Simulation summary

| Formula | Symmetry | System | observed | Method | Remark | Result |
|---|---|---|---|---|---|---|
| CuAu-ordered Ga₀.₅Al₀.₅As | - | biaxially strained by -1.2% in the (110) plane | - | RPBE | - | theoretical band gap 0.92 eV |
| ZnSiO3 | R-3c | - | ZnSiO3 (phase not stated): formation enthalpy = -1260 kJ/mol (298 K) | MACE-MPA-0 (machine-learned potential) | - | formation energy -2.05 eV per atom |
| Sc₂AlN₃ | I4/mmm | +3% [001] uniaxial strain | - | DFT-PBEsol | doubtful: the gap is so narrow that the bands may be inverted | hole mass (harmonic mean over directions) 0.327 m_e |
| B₂NP | P3m1 | - | - | PET-OMat-S (machine-learned potential) | - | lowest optical phonon at the zone centre (negative if imaginary) 269.9 cm⁻¹; mean lattice thermal conductivity at 300 K 39.85 W/(m K); lattice thermal conductivity across the c axis at 300 K 35.29 W/(m K); lattice thermal conductivity along the c axis at 300 K 48.97 W/(m K); mean lattice thermal conductivity at 300 K with a single isotope of each element 41.08 W/(m K) |
| zinc-blende ZnSe | - | - | electron mass = 0.16 m_e (298 K, density-of-states) | MS2 | - | electron effective mass 0.12 electron masses |
| Ti₃NbN₄ | Pm3̄m | - | - | GFN1-xTB (tight binding) | - | volume 8.5 Å³ per atom |
| MgAgSn | F4̄3m | - | - | TPSS | - | volume 22.9 Å³ per atom |
| half-Heusler LiCdAs | - | - | - | DFT-PBEsol | - | volume 20.2 Å³ per atom |